Simulation summary

r2SCAN with HSE06 band edges gives a Gd_Sn center in rutile SnO2 (space group #136) (remark: a further charge may be stable; this method missed its lab check) a highest stable charge state of 0.00 e and a lowest thermodynamically stable charge state of -1 e.
rev-vdW-DF2//r2SCAN+rVV10 gives the reaction O-H* + Ru(EtCp)2 → O-Ru(EtCp)* + EtCpH (Ru(EtCp)2 = bis(ethylcyclopentadienyl)ruthenium) at a full inhibitor layer of (diethylamino)trimethylsilane (bound by SiMe3(NEt2) + H* → SiC3H9* + C4H11N; 2.8 per nm²) on amorphous SiO2 surface bearing 4.1 OH groups per nm² (1.45 nm² cell) (remark: not checked against measurements; from a constrained structure, not a true saddle; one patch of a glass that a learned potential made; the slab has a lower form) a TS energy relative to separated reactants of 5.01 eV and an activation barrier relative to the adsorbed state of 5.54 eV.
HSE06 hybrid DFT gives cubic Li2MgTl (space group #225) (r2SCAN structure) an average Fermi velocity of 11.6 ×10⁵ m/s.
r2SCAN-D4/SMD//B3LYP-D4 predicts that H3O⁺-assisted Ge–O cleavage by aqueous HF in GeF3-OSiH3 (a cluster model of oxidized SiGe) (3 further explicit waters, etchant at 1 mol/L, its parts already together, associative path) (remark: this method missed its lab check; the vibrations don't confirm a saddle) has a relative Gibbs energy of TS4 (Ge-O bond breaking, 25 °C, separated reactants set to zero) of 5.5 kJ/mol.
RPBE predicts that the Σ83 [1-10]/(119) STGB of an fcc gold bicrystal (remark: not checked against measurements; a lower structure may exist; the work of separation may be too high; may not be converged; may depend on the cell's size) has a separation work of 1.00 J m⁻².
r2SCAN+rVV10 gives SnCl4 on a free-standing MoS2 monolayer (coverage 0.72 per nm², intact) a slab deformation energy of 0.00 eV, a ΔE_def of the adsorbate of 0.00 eV, an adsorbate-slab interaction energy, excluding deformation energies of -0.42 eV, an E_ads,nl (nonlocal dispersion part of the adsorption energy) of -0.33 eV, a ΔZPE_ads of 0.01 eV and a highest harmonic wavenumber of the adsorbate of 397 cm^-1.
rev-vdW-DF2 gives the elementary step NH2NH* + * → NH2* + NH* on Cu(111) a length of the breaking N-N bond at the TS of 2.09 Å, a rigid-slab imaginary frequency at the first-order saddle point, given as a positive number of 419 cm^-1, a total net Bader charge of the adsorbed species in the TS geometry of -0.71 e and a ZPVE correction to the forward barrier height of -0.15 eV.
HSE06 on r2SCAN geometries predicts that an In atom (neighbours O at 2.07, 2.10, 2.13, 2.20, 2.28 and 2.62 Å; nearest metal Zn at 3.02 Å; 5.27 Å from the defect) at an O vacancy (charge +1; the missing O was bonded to 1 In, 1 Ga and 1 Zn; nearest metals Zn at 1.9 Å, Ga at 2.0 Å, In at 2.6 Å, Ga at 2.6 Å and In at 2.9 Å) in a-InGaZnO4 (remark: a learned potential made the glass; it may ionize in a larger cell; this form is never the stable one in HSE06) has a s-orbital spin population in the atom's PAW sphere of 0.005 electrons, a l = 1 projected spin population in the atom's PAW augmentation sphere of 0.002 electrons and a d-projected spin population within the atomic PAW sphere of 0.001 electrons.
r2SCAN-D4//ωB97X-D3(BJ) predicts that the gas-phase dissociative ionization e⁻ + PhNHMe → Ph⁺ + NHMe + 2 e⁻ (parent molecule: N-methylaniline) has a thermochemical threshold Eth(0 K) of 12.21 eV.
r2SCAN+rVV10 predicts that HF on H-terminated Ge(111), all top-layer Ge dangling bonds capped by H (coverage 0.80 per nm², intact) has a shortest non-bonded adsorbate H to surface H distance of 1.63 Å and a largest change in F-H bond length on adsorption of 0.013 Å.
transition-state theory on rev-vdW-DF2//r2SCAN+rVV10 gives MoCl5 adsorbed on a full inhibitor layer of acetic acid (bound by AcOH → C2H3O2* + ½ H2; 5.6 per nm²) on clean TiN(100) surface (1.78 nm² cell, gas at 10 Pa) (remark: not checked against measurements; each molecule is taken to wait as the bound ion; the adsorbed precursor is ionized, so this holds only at about one per cell; with estimated vibrations) a log10(equilibrium coverage) of the molecularly adsorbed species at 400 °C, as a fraction of sites and with reactions neglected of -2.9.
ωB97M-V//ωB97X-D3(BJ) gives dissociative ionization of gaseous BHBr into BBr + H⁺ + 2 e⁻ by electron impact (remark: not checked against measurements) a thermochemical threshold Eth(0 K) of 16.14 eV.
transition-state theory on HSE06-D3(BJ)//r2SCAN+rVV10 predicts that the etch step H2O2(g) → H2O (near the surface, with no covalent bond to it) + O (on a further Si and a further H), with the surface's Si-H parted (the first reaction of H2O2 near the Si-H end group's bond of (*Si)3SiH) on Si(111), with one H on each top Si atom (1.15 nm² cell) (remark: r2SCAN+rVV10 missed its lab check on barriers; another bond may react more easily) has a log10 r (r in s⁻¹ per free site) from the gas phase at 1 Torr, 25 °C of -14.8, a log10 r (r in s⁻¹ per free site) from the gas phase at 1 Torr, 250 °C of -7.1, a log10 r (r in s⁻¹ per free site) from the gas phase at 1 Torr, 600 °C of -2.7, a log10(k/s⁻¹) from the adsorbed state at 25 °C of -7.4 and a log10(k/s⁻¹) from the adsorbed state at 250 °C of 1.1.
r2SCAN+rVV10 gives perovskite-type SrTiO3 in which hafnium replaces 1 of the titanium atoms in 4 formula units ((001) film at +1% biaxial strain, space group P1, pseudocubic axes a ≤ b) (remark: not checked against measurements; for one orientation of the dopants; omits the quantum motion that keeps real SrTiO3 non-polar; includes local shifts around the defects) an average polar displacement of Ti along a of 0.081 Å, a mean polar off-centring of titanium along the b axis of 0.079 Å and a mean polar displacement Δ_Ti along c of 0.063 Å.
PBEsol on HSE06 geometries gives a Fe_Si center in 4H-SiC (4H polytype, charge +1, spin 3/2, on the hexagonal site of Si, about C3v symmetry, nucleus: Si with 4 C at 1.88 to 1.89 Å, 3.08 Å from the atom with the most spin, mean of 3 alike) (remark: the ground state is unsure; not a gapped ground state in this method) a spin density integrated over the atom's Voronoi cell of 0.021 electrons.
HSE06 on r2SCAN geometries predicts that an O atom (neighbours In at 2.05 Å (which has 3 O), In at 2.07 Å (5 O), In at 2.08 Å (5 O); 2.78 Å from the defect) at an O vacancy (charge +1; the missing O was bonded to 3 In; nearest metals In at 1.7 Å, In at 2.2 Å, In at 2.3 Å, In at 3.2 Å and In at 3.6 Å) in amorphous In-Ga-Zn oxide (In:Ga:Zn = 10:1:1) (remark: not checked against measurements; a learned potential made the glass; this form is never the stable one in HSE06) has an isotropic component of the ¹⁷O hyperfine tensor of -38.8 MHz, a smallest-magnitude principal value of the ¹⁷O hyperfine tensor of -27.3 MHz, an intermediate-magnitude ¹⁷O A-tensor principal component of -27.8 MHz and an oxygen-17 principal hyperfine parameter A of largest magnitude of -61.4 MHz.
r2SCAN+rVV10 predicts that the reaction HfCl4 → HfCl3* + Cl* at a full inhibitor layer of pentanenitrile (bound by BuCN → C5H8N* + ½ H2; 2.7 per nm²) on bare (110) face of tungsten (1.48 nm² cell) (remark: not checked against measurements) has an adsorbed-product state energy with respect to the isolated reactants of -1.07 eV.
ωB97M-V/SMD//B3LYP-D4 gives the aqueous oxidation of the Si-C bond of Si(OH)3-CH3 (a cluster model of a low-k organosilicate) by peracetic acid (3 further explicit waters, etchant at 1 mol/L, multistep oxidation) (remark: this method missed its lab check; probably too high, as this functional overestimates saddles with a long O-O bond) a gas-phase electronic contribution to ΔG‡ at 25 °C of 93.8 kJ/mol, an implicit solvation contribution to the free energy barrier at 25 °C of 0.8 kJ/mol, a zero-point component ΔE_ZPE of the Gibbs activation energy at 25 °C of 8.0 kJ/mol, a ΔH‡_thermal (25 °C, excl. ZPE) of -5.0 kJ/mol and a −TΔS‡ at 25 °C of 63.3 kJ/mol.
HSE06 hybrid DFT predicts that wurtzite Al0.67Sc0.33N alloyed with Zn and Hf at 8.33% and 8.33% of the cation sites, respectively (stress-free, one quasi-random Al24Sc16Hf4Zn4N48 cell) (remark: the same calculation in r2SCAN+rVV10 missed its lab check; functionals disagree widely) has an electromechanical coupling coefficient k_t² of 31.0 %.
detailed balance with unit sticking on optB88-vdW//rev-vdW-DF2 gives CH3CH2CH3/RuSi(110) (CsCl-type, Ru/Si-terminated) (remark: the same calculation in rev-vdW-DF2 missed its lab check on binding energies) a log10 of the rate constant for desorption in s⁻¹ at 200 °C of 11.0, a log10 of the rate constant for desorption in s⁻¹ at 300 °C of 11.7 and a log10 of the rate constant for desorption in s⁻¹ at 400 °C of 12.1.
scalar-relativistic Hartree-Fock predicts that an isolated system of one neutral helium atom and one neutral sodium atom (lowest electronic state found, classical scattering by the repulsive part of the potential, by centre-of-mass energy) (remark: not checked against measurements) has a diffusion cross section at 100 eV of 0.989 Å², a diffusion cross section at 300 eV of 0.357 Å², a diffusion cross section at 1000 eV of 0.111 Å² and a diffusion cross section at 3000 eV of 0.0312 Å².
PBEsol on HSE06 geometries gives the H_i–O_i center in m-HfO2 (charge 0, spin 1/2, about C1 symmetry, nucleus: Hf with 8 O at 2.04 to 2.30 Å, 2.18 Å from the atom with the most spin) (remark: this charge is never the stable one) a spin density integrated over the atom's Voronoi cell of -0.004 electrons.
HSE06 hybrid DFT gives a Ru_Ge center in zincblende Ge0.5Si0.5 (space group #216) (remark: less sure for a partly filled d or f shell) a (-/0) level relative to the valence band maximum of 0.91 eV and a (-/0) level's depth below the conduction band minimum of 0.18 eV.
ωB97M-V//ωB97X-D3(BJ) gives electron-attachment-induced AsH3 loss from gas-phase WOF4(AsH3) giving WOF4⁻ (remark: not checked against measurements) a thermochemical threshold Eth(0 K) of -2.14 eV.